First-principles data

Calculations on an F atom (in a molecule with no bond to the surface; bonded to Cl; one of 2 alike) of intact adsorbed ClF3 on F-terminated amorphous Al2O3 (7.2 F nm⁻²) (surface coverage 0.90 nm⁻²) with PBEsol ΔSCF on r2SCAN+rVV10 geometries (remark: not checked against measurements; one small patch, and a learned potential made the glass; the surface is metastable, as it has a lower form; partly dissociated, with a bond stretched by over 18%; a bond of the surface opens; less sure, as electrons probably drifted into a level that the hole pulls down) yield a core-level F 1s binding-energy shift (relative to F bonded to Cl in gaseous ClF3, 1.71 Å from its heavy neighbour) of 1.37 eV.
Calculations on an F atom (bonded to Si of the surface) of reacted NF3 (split into CH3F2N (with CH3 from the slab, with no bond to the surface) and F (on Si)) on α-cristobalite SiO2(101) with 2.4 OSiMe3 and 2.4 OH per nm² (coverage 0.61 per nm²) with HSE06 ΔSCF on r2SCAN+rVV10 geometries (remark: not checked against measurements; one of several forms of this termination; other products may be lower) yield a core-level F 1s binding-energy shift (relative to F bonded to N in gaseous NF3) of -3.94 eV.